DFT results

Within r²SCAN ΔSCF on r²SCAN+rVV10 geometries, a surface Zn atom (bonded to 3 O, and to O of the adsorbate; 1.2 Å below the adsorbate-free surface's top heavy atom; one of 2 alike) beside intact adsorbed HCOOH on ZnO(0001) (wurtzite, hydroxylated, 5.6 bridging OH/nm²) (coverage 0.92 × 10¹⁴ cm⁻²) (remark: the slab has an unscreened polarization field; at best metastable, as a reacted form is lower; a bond of the surface opens) is found to have a Zn 2p3/2 XPS shift due to final-state effects, measured from the substrate's own peak of 0.26 eV.